rhombohedral SrIn12Bi6 intermetallic in R-3, #148 by r2SCAN+rVV10 => Bader partial charge averaged over Sr sites 1.32 e, Bader partial charge averaged over In sites 0.10 e, Bader partial charge averaged over Bi sites -0.42 e
monoclinic Ca3Cu4Zn2 intermetallic in C2/m, #12 by DFT-r2SCAN => Bader partial charge averaged over Ca sites 1.34 e, Bader partial charge averaged over Cu sites -0.77 e, Bader partial charge averaged over Zn sites -0.47 e
trigonal barium nickel copper silicide Ba2Ni3CuSi2 in P3m1, #156 by DFT-r2SCAN => Bader partial charge averaged over Ba sites 1.17 e, Bader partial charge averaged over Ni sites -0.50 e, Bader partial charge averaged over Cu sites -0.33 e, Bader partial charge averaged over Si sites -0.25 e
monoclinic Sr2Ir3Zn2 intermetallic in C2/m, #12 by DFT-r2SCAN => Bader partial charge averaged over Sr sites 1.32 e, Bader partial charge averaged over Ir sites -1.02 e, Bader partial charge averaged over Zn sites 0.21 e
rhombohedral cesium yttrium beryllium fluoride CsYBe2F8 in R32, #155 by DFT-r2SCAN => Bader partial charge averaged over Cs sites 0.95 e, Bader partial charge averaged over Y sites 2.43 e, Bader partial charge averaged over Be sites 1.78 e, Bader partial charge averaged over F sites -0.87 e
orthorhombic Fe4Zn intermetallic in Fmmm, #69 by DFT-r2SCAN => Bader partial charge averaged over Fe sites 0.03 e, Bader partial charge averaged over Zn sites -0.11 e
hexagonal yttrium chromium telluride Y6CrTe2 in P-62m, #189 by r2SCAN+rVV10 => Bader partial charge averaged over Y sites 1.06 e, Bader partial charge averaged over Cr sites -2.67 e, Bader partial charge averaged over Te sites -1.84 e
orthorhombic Mg11Pt4In9 intermetallic in Cmmm, #65 by DFT-r2SCAN => Bader partial charge averaged over Mg sites 1.55 e, Bader partial charge averaged over Pt sites -2.19 e, Bader partial charge averaged over In sites -0.92 e
monoclinic C12H8N2O7S in Cc, #9 by r2SCAN+rVV10 => Bader partial charge averaged over C sites 0.08 e, Bader partial charge averaged over H sites 0.13 e, Bader partial charge averaged over O sites -0.85 e, Bader partial charge averaged over N sites 0.37 e, Bader partial charge averaged over S sites 3.25 e
tetragonal CrFeIr2 intermetallic in P4/mmm, #123 by DFT-r2SCAN => Bader partial charge averaged over Cr sites 0.98 e, Bader partial charge averaged over Fe sites 0.72 e, Bader partial charge averaged over Ir sites -0.85 e
tetragonal barium platinum zinc phosphide BaPtZn2P in I4mm, #107 by DFT-r2SCAN => Bader partial charge averaged over Ba sites 1.30 e, Bader partial charge averaged over Pt sites -1.11 e, Bader partial charge averaged over Zn sites 0.41 e, Bader partial charge averaged over P sites -1.01 e
triclinic C10H8Cl2N2S2Si in P-1, #2 by r2SCAN+rVV10 => Bader partial charge averaged over N sites -1.52 e, Bader partial charge averaged over H sites 0.11 e, Bader partial charge averaged over Si sites 2.90 e, Bader partial charge averaged over C sites 0.16 e, Bader partial charge averaged over S sites -0.37 e, Bader partial charge averaged over Cl sites -0.77 e
trigonal silver vanadium oxide AgV3O8 in P-3m1, #164 by DFT-r2SCAN => Bader partial charge averaged over Ag sites 0.82 e, Bader partial charge averaged over V sites 2.33 e, Bader partial charge averaged over O sites -0.98 e
triclinic C16H18Cl2N2Pd in P-1, #2 by r2SCAN+rVV10 => Bader partial charge averaged over N sites -1.21 e, Bader partial charge averaged over H sites 0.05 e, Bader partial charge averaged over Pd sites 0.77 e, Bader partial charge averaged over C sites 0.12 e, Bader partial charge averaged over Cl sites -0.57 e
triclinic C7H7BrN2S in P-1, #2 by r2SCAN+rVV10 => Bader partial charge averaged over C sites 0.17 e, Bader partial charge averaged over H sites 0.24 e, Bader partial charge averaged over N sites -1.32 e, Bader partial charge averaged over S sites -0.15 e, Bader partial charge averaged over Br sites -0.09 e
Cs2K4Mg2O5 in C2/m by DFT-r2SCAN => Bader partial charge averaged over Cs sites 0.74 e, Bader partial charge averaged over K sites 0.80 e, Bader partial charge averaged over Mg sites 1.68 e, Bader partial charge averaged over O sites -1.61 e